DFT results

When the process Hf(NH3)I3(a) → Hf(NH2)(HI)I2(a) at the Hf/N-terminated HfN(100) surface is calculated with optB88-vdW//rev-vdW-DF2 (remark: the same calculation in rev-vdW-DF2 missed its lab check; the program warned about an electronic state), the E_a from the adsorbed reactant is 1.59 eV.
We ran ωB97M-V/SMD//B3LYP-D4 with 12 explicit outer waters plus a DLPNO-CCSD(T) correction found without them on the formation of [Ru(NH3)4(H2O)2]²⁺ from [Ru(NH3)3(H2O)3]²⁺ and NH3 in aqueous solution with release of H2O (remark: the same calculation in ωB97M-V/SMD missed its lab check; the method's mean absolute error on like measurements is 2.3 log units) and found that its log10 of the association constant at 25 °C is 6.4.
We ran harmonic transition-state theory on RPBE//rev-vdW-DF2 on SiH3CH3* decomposition to CH3* + SiH3* on an Si-terminated PtSi(011) slab with axes labelled so that b < a < c (remark: the reactant is unbound in this method, so this means little) and found that its log10 k_f(200 °C) in s⁻¹ is -4.6, its log10 k_f(300 °C) in s⁻¹ is -1.8 and its log10 k_f(400 °C) in s⁻¹ is 0.1.
When wurtzite-structure GaN with 8.33% of its cation sites occupied by Lu ((0001) film, ε_xx = ε_yy = +3%, single SQS cell (Ga44Lu4N48)) is calculated with DFT (LDA) (remark: not checked against measurements), the low-frequency dielectric constant for E ⊥ c, clamped cell is 11.00 and the static dielectric constant parallel to c at constant strain, ε_∥^S is 12.17.
We ran DFT (r2SCAN) on Lu,Ta-codoped polar orthorhombic ZrO2 (Pca2₁) with 6.25% Lu and 6.25% Ta on the cation sites (unstressed, one Zr28Lu2Ta2O64 SQS, uniform polarization inversion, polar → tetragonal → reversed polar) (remark: not checked against measurements; probably an upper bound) and found that its polarization switching barrier is 40.9 meV per formula unit.
When Ga,Nb-codoped polar orthorhombic ZrO2 (Pca2₁) with 6.25% Ga and 6.25% Nb on the cation sites (cell relaxed to zero stress, single Zr28Ga2Nb2O64 SQS, all units switched together through Pbcm, oxygen penetrating the cation planes) is calculated with HSE06 on r2SCAN+rVV10 geometries (remark: not checked against measurements), the polarization switching barrier is 154.3 meV per formula unit.
We ran r2SCAN ΔSCF on r2SCAN+rVV10 geometries on a C atom (bonded to H, N and 2 C; one of 6 alike) of gaseous tris(N,N'-diisopropylformamidinato)yttrium (Y(iPr-fmd)3) (isolated molecular species) (remark: its lab check passed, but lacked some of these elements) and found that its C 1s core-electron binding energy (CEBE) relative to vacuum after calibration to a single measured line is 290.91 eV, its ΔE_B(C 1s) relative to C bound to 4 H in CH4(g) is 0.07 eV, its initial-state term of ΔE_B(C 1s) relative to C attached to 4 H in CH4 gas is 1.36 eV and its electronic relaxation part of the carbon 1s XPS shift, referenced to C attached to 4 H in CH4 vapour is -1.29 eV.
When the first intermediate in the aqueous cleavage of the Si-O bond of Si(NHSiH3)(OSiH3)(OH)-OSiH3 (a cluster model of silicon oxynitride) by water (helped by H3PO4) (3 further explicit waters, etchant at 1 mol/L, associative path; at this point: adduct) is calculated with B3LYP-D4/C-PCM, the Si–O_LG distance (LG: leaving group) is 1.638 angstrom.
We ran DFT (PBEsol) on wurtzite-type Al0.75Sc0.25N doped with magnesium on 4.17% of the cation sites and oxygen on 4.17% of the anion sites (zero stress, single Al34Sc12Mg2N46O2 SQS, monodomain state) (remark: not checked against measurements) and found that its elastic tensor component C11 is 301 GPa, its elastic tensor component C12 is 143 GPa, its elastic tensor component C13 is 127 GPa, its elastic tensor component C33 is 212 GPa and its elastic tensor component C44 is 96 GPa.
When an Al atom (bonded to 2 C and Cl, and to O of the surface) of intact adsorbed AlMe2Cl on amorphous SiO2 with 4.1 Si-CH3 per nm² (coverage 0.69 per nm²) is calculated with r2SCAN on r2SCAN+rVV10 geometries (remark: one small patch, and a learned potential made the glass), the ground-state QTAIM charge of Al is 2.33 e, the Al Bader charge (core-hole state, incl. hole charge) is 2.44 e and the gain in QTAIM electron population of the adsorbate due to the core hole (exaggerates the charge transfer) is 0.13.
We ran optB88-vdW//r2SCAN+rVV10 on HfCl4 adsorbed on a full inhibitor layer of butanethiol (bound by BuSH → C4H9* + S* + ½ H2; 2.7 per nm²), less one molecule per cell, on bare W(110) (1.48 nm² cell) (remark: not checked against measurements) and found that its molecular adsorption energy, E(surface + molecule) − E(surface) − E(molecule) is -1.93 eV.
When monoclinic (P21/c) HfO2 with Ba on 6.25% of the cation sites and compensating vacancies on 3.12% of the O sites (stress-free, one quasi-random Hf30Ba2O62 cell) is calculated with DFT (LDA), the ε_r^S (static, mean) is 18.3, the smallest principal component of the clamped static dielectric tensor is 15.6, the intermediate principal component of the static permittivity tensor (clamped) is 18.3 and the largest principal static dielectric constant at fixed strain is 20.9.